Compound; System; Method; Remark; Result
gas-phase reaction CH3CH(CH3)NC(CH3)NC(CH3)CH3 → CH3C(CH3)NC(CH3)N + CH3CHCH3; -; CCSD(T)//PBE0-D3(BJ); not checked against measurements; reaction enthalpy at 298 K 323.7 kJ/mol
gas-phase reaction ScCl₃ + CH₃OH → Sc(CH₃O)Cl₂ + HCl; -; ωB97M-V//ωB97X-D3(BJ); this method missed its lab check on transition metals' reaction enthalpies; "enthalpy of reaction at 298 K 9.0 kJ/mol; Gibbs free energy change for the reaction at 100 °C and 1 bar 6.0 kJ/mol; Gibbs free energy change for the reaction at 200 °C and 1 bar 5.6 kJ/mol; Gibbs free energy change for the reaction at 300 °C and 1 bar 5.2 kJ/mol; Gibbs free energy change for the reaction at 400 °C and 1 bar 4.8 kJ/mol"
gas-phase reaction W((CH3)3CN)2(N(CH3)2)2 → W((CH3)3CN)(N(CH3)2)2 + (CH3)3CN; -; r²SCAN-D4//PBE0-D3(BJ); "not checked against measurements; a species has a lower, rearranged form"; reaction enthalpy at 298 K 515.4 kJ/mol
gas-phase reaction Ir(acac)(cod) + H2 → IrH(cod) + Hacac; acac: acetylacetonato, cod: 1,5-cyclooctadiene; r²SCAN-D4//PBE0-D3(BJ); not checked against measurements; reaction enthalpy at 298 K 194.2 kJ/mol
gas-phase reaction Si3H8 + HF → SiH(SiH3)2F + H2; -; PBE0-D3(BJ); -; "reaction enthalpy at 298 K -85.9 kJ/mol; ΔS_rxn at 298 K and 1 bar -16 J/(mol K)"
gas-phase ligand exchange NbH3Cp2 + Al(CH3)3 → NbH2(CH3)Cp2 + AlH(CH3)2; -; PBE0-D3(BJ)//ωB97X-D3(BJ); not checked against measurements; enthalpy of reaction at 298 K 77.3 kJ/mol
gas-phase abstraction from PtCl₂(CO)₂ by CH₃ to form PtCl(CO)₂ and CH₃Cl; -; r²SCAN-D4//ωB97X-D3(BJ); "the same calculation in ωB97M-V missed its lab check on transition metals' reaction enthalpies; strong spin-orbit coupling is left out"; enthalpy of reaction at 298 K -11.4 kJ/mol
the gas-phase oxidative addition RhCl(PF3)2 + HCl → RhHCl2(PF3)2; -; ωB97M-V//ωB97X-D3(BJ); this method missed its lab check on transition metals' reaction enthalpies; "enthalpy of reaction at 298 K -55.8 kJ/mol; Gibbs free energy change for the reaction at 100 °C and 1 bar 0.8 kJ/mol; Gibbs free energy change for the reaction at 200 °C and 1 bar 16.0 kJ/mol; Gibbs free energy change for the reaction at 300 °C and 1 bar 31.2 kJ/mol; Gibbs free energy change for the reaction at 400 °C and 1 bar 46.1 kJ/mol"
gas-phase reaction SiH3(NHEt) → SiH4 + HN=CHMe; -; PBE0-D3(BJ); not checked against measurements; "reaction enthalpy at 298 K 138.2 kJ/mol; ΔS_rxn at 298 K and 1 bar 134 J/(mol K)"
gas-phase reaction HfCp2(OtBu)2 → HfCp2(OH)(OtBu) + Me2C=CH2; -; ωB97M-V//PBE0-D3(BJ); not checked against measurements; "reaction enthalpy at 298 K 71.2 kJ/mol; ΔG_rxn at 298 K and 1 bar 15 kJ/mol; ΔG_rxn at 500 K and 1 bar -26 kJ/mol; ΔG_rxn at 700 K and 1 bar -67 kJ/mol"
gas-phase reaction Al(CH3CH(CH2)CH3)2(CH3) → Al(CH3CH(CH2)CH3)2 + CH3; -; ωB97M(2)//PBE0-D3(BJ); not checked against measurements; reaction enthalpy at 298 K 351.7 kJ/mol
gas-phase reaction GaH2I → GaH + HI; -; ωB97M-V//PBE0-D3(BJ); not checked against measurements; "reaction enthalpy at 298 K 185.6 kJ/mol; ΔG_rxn at 298 K and 1 bar 149 kJ/mol; ΔG_rxn at 500 K and 1 bar 124 kJ/mol; ΔG_rxn at 700 K and 1 bar 100 kJ/mol"
gas-phase abstraction Mo((CH3)3CN)2(N(CH3)2)2 + H → Mo(CH3C(CH2)(CH3)N)((CH3)3CN)(N(CH3)2)2 + H2; -; PBE0-D3(BJ)//ωB97X-D3(BJ); "the same calculation in ωB97M-V missed its lab check on transition metals' reaction enthalpies; a species has a lower, rearranged form"; enthalpy of reaction at 298 K -0.6 kJ/mol
gas-phase reaction Ru(CH3)Cp(CO)2 → Ru(CH3)(CO)2 + Cp; -; rev-vdW-DF2//PBE0-D3(BJ); not checked against measurements; reaction enthalpy at 298 K 420.2 kJ/mol
gas-phase ligand exchange MoCp(CO)2(NO) + AlH3 → MoH(CO)2(NO) + AlH2Cp; -; PW6B95-D3(BJ)//ωB97X-D3(BJ); not checked against measurements; enthalpy of reaction at 298 K 221.4 kJ/mol
gas-phase reaction B(OMe)3 → BH(OMe)2 + HCHO; -; ωB97M(2)//PBE0-D3(BJ); not checked against measurements; reaction enthalpy at 298 K 206.2 kJ/mol
gas-phase oxidative addition Ir(acac)(cod) + HCl → IrH(acac)(cod)Cl; acac: acetylacetonate, cod: 1,5-cyclooctadiene; PBE0-D3(BJ)//ωB97X-D3(BJ); the same calculation in ωB97M-V missed its lab check on transition metals' reaction enthalpies; enthalpy of reaction at 298 K -55.9 kJ/mol
gas-phase ligand exchange between WOCl₄ and Al(C₂H₅)₃ to form WO(C₂H₅)Cl₃ and Al(C₂H₅)₂Cl; -; ωB97M-V//ωB97X-D3(BJ); not checked against measurements; "enthalpy of reaction at 298 K -92.3 kJ/mol; Gibbs free energy change for the reaction at 100 °C and 1 bar -95.0 kJ/mol; Gibbs free energy change for the reaction at 200 °C and 1 bar -96.0 kJ/mol; Gibbs free energy change for the reaction at 300 °C and 1 bar -97.1 kJ/mol; Gibbs free energy change for the reaction at 400 °C and 1 bar -98.3 kJ/mol"
reaction of Al(CH₃)₂Cl with SiH₄ to form Al(SiH₃)(CH₃)Cl and CH₄ in the gas phase; -; PBE0-D3(BJ)//ωB97X-D3(BJ); not checked against measurements; enthalpy of reaction at 298 K -8.8 kJ/mol
gas-phase insertion pathway from MoO₂Br₂ + SiCl₂ to MoO₂(SiBrCl₂)Br; -; ωB97M-V//ωB97X-D3(BJ); "this method missed its lab check on transition metals' reaction enthalpies; a species has a lower, rearranged form"; "enthalpy of reaction at 298 K -103.9 kJ/mol; Gibbs free energy change for the reaction at 100 °C and 1 bar -43.0 kJ/mol; Gibbs free energy change for the reaction at 200 °C and 1 bar -25.4 kJ/mol; Gibbs free energy change for the reaction at 300 °C and 1 bar -7.8 kJ/mol; Gibbs free energy change for the reaction at 400 °C and 1 bar 9.8 kJ/mol"
gas-phase reaction Co2(CO)8 → Co2(CO)7 + CO; -; r²SCAN-D4//PBE0-D3(BJ); "not checked against measurements; a ground state's spin is unsure"; reaction enthalpy at 298 K 123.0 kJ/mol
homogeneous gas reaction in which Pt(CH₃)₂ oxidatively adds N₂H₄ to afford Pt(CH₃)₂(NH₂)₂; -; ωB97M-V//ωB97X-D3(BJ); this method missed its lab check on transition metals' reaction enthalpies; "enthalpy of reaction at 298 K -108.0 kJ/mol; Gibbs free energy change for the reaction at 100 °C and 1 bar -42.6 kJ/mol; Gibbs free energy change for the reaction at 200 °C and 1 bar -25.5 kJ/mol; Gibbs free energy change for the reaction at 300 °C and 1 bar -8.7 kJ/mol; Gibbs free energy change for the reaction at 400 °C and 1 bar 7.7 kJ/mol"
gas-phase reaction B(NEt2)3 → B(NHEt)(NEt2)2 + C2H4; -; ωB97M-V//PBE0-D3(BJ); not checked against measurements; "reaction enthalpy at 298 K 73.1 kJ/mol; ΔG_rxn at 298 K and 1 bar 18 kJ/mol; ΔG_rxn at 500 K and 1 bar -21 kJ/mol; ΔG_rxn at 700 K and 1 bar -61 kJ/mol"
gas-phase reaction (CH3)3CNH2 → CH3C(CH3)CH3 + NH2; -; optB88-vdW//PBE0-D3(BJ); not checked against measurements; reaction enthalpy at 298 K 336.9 kJ/mol
gas-phase reaction [CH3][N]1[SiH]2[N]([CH3])[C]12[CH3] → [CH3][N]1[Si]2[N]([CH3])[C]12[CH3] + H; -; ωB97M(2)//PBE0-D3(BJ); not checked against measurements; reaction enthalpy at 298 K 307.5 kJ/mol
gas-phase reaction Si(OEt)4 → SiH(OEt)3 + MeCHO; -; r²SCAN-D4//PBE0-D3(BJ); not checked against measurements; reaction enthalpy at 298 K 185.7 kJ/mol
the gas-phase reaction Ru2Cl4(CO)6 → Ru2Cl4(CO)5 + CO; -; CCSD(T)//PBE0-D3(BJ); the same calculation in ωB97M-V missed its lab check; reaction enthalpy at 298 K 39.6 kJ/mol
gas-phase reaction Ni(CH2CHCH2)Cp → Ni(CH2CHCH2) + Cp; -; PBE0-D3(BJ); not checked against measurements; "reaction enthalpy at 298 K 366.5 kJ/mol; ΔS_rxn (298 K, 1 bar) 206 J/(mol K)"
gas-phase reaction Mo(NMe2)6 → MoH(NMe2)5 + MeN=CH2; -; r²SCAN-D4//PBE0-D3(BJ); not checked against measurements; reaction enthalpy at 298 K 176.5 kJ/mol
gas-phase reaction Hf(N(CH3)2)3Cp + HOSiH2OSiH2OH → Hf(OSiH2OSiH2OH)(N(CH3)2)2Cp + HN(CH3)2; "second reactant: a molecular model of a pair of neighbouring silanols; surface modeled: silica"; PBE0-D3(BJ)//ωB97X-D3(BJ); not checked against measurements; enthalpy of reaction at 298 K -126.5 kJ/mol
gas-phase reaction MoOCl3 → MoCl3 + O; -; optB88-vdW//PBE0-D3(BJ); not checked against measurements; reaction enthalpy at 298 K 657.5 kJ/mol
the gas-phase reaction CH3C(CH2)NCCH2 → CH3CCH2 + CH2CN; -; PBE0-D3(BJ); not checked against measurements; "reaction enthalpy at 298 K 279.3 kJ/mol; ΔS_rxn (298 K, 1 bar) 186 J/(mol K)"